Computed values

Pt3Ga, (101)-cut slab, film thickness ~9 Å by EV93 → WF 4.47 eV